trigonal ordered Cd0.5Hg0.5BeTe2 (P3m1); PET-OMat-S (machine-learned potential); heat of formation: -0.24 eV/atom
tetragonal Ti2Pt2InSb (I-42d); r²SCAN+SOC; heat of formation: -0.89 eV/atom
orthorhombic Ta3CN2 (Ima2); HSE06 (remark: doubtful: it includes the strain energy of another functional's geometry); heat of formation: -1.01 eV/atom
cubic MgTiCuPt (F-43m); OFR2; heat of formation: -0.53 eV/atom
orthorhombic ordered In0.5Ga0.5BSb2 (Amm2); r2SCAN; heat of formation: 0.27 eV/atom
RbInO2 (R-3m); WC; heat of formation: -1.59 eV/atom
orthorhombic AuInSb2 (Pmm2); HSE06 (remark: doubtful: it relaxed to a cell whose proportions differ from the given one's by over 8%); heat of formation: 0.14 eV/atom
monoclinic RbVCl6 (C2/m); TM; heat of formation: -1.36 eV/atom